Within r2SCAN+rVV10, an unsupported 6-cation-layer HfO2 (100) slab cleaved from the centrosymmetric orthorhombic Pbcn phase (planes indexed using lattice constants 4.9, 5.7, 5.2 Å, after adsorption of 1 HF on each face of the 30 Å² cell) (remark: not checked against measurements; sensitive to the arrangement of H; the k-mesh can miss a band edge) is found to have an EA (bulk band edge, mean of both faces) of 2.99 eV.